Computed values

an extra La atom in amorphous SiO2 with one OH group to six Si, Fermi level at mid-gap
functional: HSE06 on r²SCAN geometries
remark: not checked against measurements; the glass is a bond-switching model
energetically favored charge state: 1 e

interstitial Ca in amorphous AlN, Fermi energy at midgap
functional: DD-PBE0 on r²SCAN geometries
remark: not checked against measurements; a learned potential made the glass
energetically favored charge state: 2 e

extra zinc atom in amorphous SiO₂ with an OH content of one group per six Si atoms, Fermi energy at midgap
functional: r²SCAN+rVV10 on r²SCAN geometries
remark: not checked against measurements; the glass is a bond-switching model; no lower charge was tried
energetically favored charge state: 0.00 e

interstitial Cu in amorphous Si₂N₂O, Fermi energy at midgap
functional: r²SCAN+rVV10 on r²SCAN geometries
remark: not checked against measurements; a learned potential made the glass; the guest binds to a flaw of the glass in some cells
energetically favored charge state: 1 e

interstitial Sn in amorphous Si₃N₄, Fermi energy at midgap
functional: HSE06 on r²SCAN geometries
remark: not checked against measurements; a learned potential made the glass; no lower charge was tried; the guest binds to a flaw of the glass in some cells
energetically favored charge state: 0.00 e

germanium in Fd3̄m, cubic, oxygen interstitial at the 30° Shockley partial, Burgers vector 1/6⟨112⟩, line along ⟨110⟩, glide plane (111), core structure: glide set, with its core atoms paired along the line, one defect per 16.1 Å of line
functional: HSE06 on r²SCAN geometries
remark: not checked against measurements; an electronic state is unsure
most stable charge state at the dislocation core with the Fermi level at mid-gap: 0.00 e
most stable charge state in the bulk with the Fermi level at mid-gap: 0.00 e

GaAs in F-43m, interstitial Zn at the As core of the 90° Shockley partial, Burgers vector 1/6⟨112⟩, line along ⟨110⟩, glide plane (111), core structure: glide set, with the double-period reconstruction, one defect per 16.0 Å of line
functional: HSE06 on r²SCAN geometries
remark: not checked against measurements
most stable charge state at the dislocation core with the Fermi level at mid-gap: -2 e
most stable charge state in the bulk with the Fermi level at mid-gap: 2 e
bulk defect level (+2/0) above Ev: 0.78 eV

interstitial Tl in amorphous Si₃N₄, Fermi energy at midgap
functional: r²SCAN+rVV10 on r²SCAN geometries
remark: not checked against measurements; a learned potential made the glass; the guest binds to a flaw of the glass in some cells
energetically favored charge state: 1 e

an extra Zn atom in amorphous AlN, Fermi level at mid-gap
functional: PBEsol on r²SCAN geometries
remark: not checked against measurements; a learned potential made the glass; no lower charge was tried
energetically favored charge state: 0.00 e

silicon in Fd3̄m, cubic, Te replacing Si at the 90° Lomer dislocation, Burgers vector 1/2⟨110⟩, line along ⟨110⟩, glide plane (001), core structure: 5/7 ring, one defect per 15.4 Å of line
functional: HSE06 on r²SCAN geometries
remark: not checked against measurements; the crystal between the cell's cores is strongly sheared
most stable charge state at the dislocation core with the Fermi level at mid-gap: 1 e
most stable charge state in the bulk with the Fermi level at mid-gap: 2 e
ε(+1/0) − E_VBM,bulk at the core: 0.65 eV
bulk defect level (+2/+1) above Ev: 0.76 eV
bulk defect level (+1/0) above Ev: 1.03 eV

an extra Al atom in amorphous La2O3, Fermi level at mid-gap
functional: r²SCAN+rVV10 on r²SCAN geometries
remark: not checked against measurements; a learned potential made the glass
energetically favored charge state: 3 e

an extra Ba atom in amorphous Al2O3, Fermi level at mid-gap
functional: r²SCAN+rVV10 on r²SCAN geometries
remark: not checked against measurements; a learned potential made the glass
energetically favored charge state: 2 e

interstitial Pb in amorphous Al₂O₃, Fermi energy at midgap
functional: r2SCAN
remark: not checked against measurements; a learned potential made the glass
energetically favored charge state: 2 e

an extra Co atom in hydrogenated amorphous silicon carbonitride (SiCN:H) with 39% H, Fermi level at mid-gap
functional: r2SCAN
remark: not checked against measurements; the glass is a bond-switching model
energetically favored charge state: 0.00 e

interstitial metal impurity, Li, in hydrogenated amorphous Si with 10 at.% H, Fermi energy at midgap
functional: PBEsol on r²SCAN geometries
remark: not checked against measurements; a learned potential made the glass
energetically favored charge state: 1 e

interstitial Li in amorphous Si₃N₄, Fermi energy at midgap
functional: DD-PBE0 on r²SCAN geometries
remark: not checked against measurements; a learned potential made the glass; the guest binds to a flaw of the glass in some cells
energetically favored charge state: 1 e

single Ga atom inserted into an amorphous SiCN:H network with 21 at.% H, Fermi energy at midgap
functional: DD-PBE0 on r²SCAN geometries
remark: not checked against measurements; the glass is a bond-switching model; no lower charge was tried; the guest binds to a flaw of the glass in some cells
energetically favored charge state: 1 e

an extra Al atom in silicon-rich hydrogenated amorphous silicon nitride (SiN:H) with 13% H, Fermi level at mid-gap
functional: PBEsol on r²SCAN geometries
remark: not checked against measurements; the glass is a bond-switching model
energetically favored charge state: 1 e

interstitial Ir in amorphous HfO₂, Fermi energy at midgap
functional: DD-PBE0 on r²SCAN geometries
remark: not checked against measurements; a learned potential made the glass
energetically favored charge state: 1 e

an extra Mo atom in amorphous TiO2, Fermi level at mid-gap
functional: DD-PBE0 on r²SCAN geometries
remark: not checked against measurements; a learned potential made the glass
energetically favored charge state: 6 e

interstitial K in amorphous ZrO₂, Fermi energy at midgap
functional: PBEsol on r²SCAN geometries
remark: not checked against measurements; a learned potential made the glass
energetically favored charge state: 1 e

an extra Ir atom in organosilicate glass (SiCOH) with two methyl groups to three Si, Fermi level at mid-gap
functional: r²SCAN+rVV10 on r²SCAN geometries
remark: not checked against measurements; the glass is a bond-switching model
energetically favored charge state: 0.00 e

interstitial K in amorphous Na₂Si₂O₅, Fermi energy at midgap
functional: r²SCAN+rVV10 on r²SCAN geometries
remark: not checked against measurements; a learned potential made the glass
energetically favored charge state: 1 e

extra La atom in amorphous SiOₓ with x = 1.5, Fermi energy at midgap
functional: r²SCAN+rVV10 on r²SCAN geometries
remark: not checked against measurements; the glass is a bond-switching model
energetically favored charge state: 1 e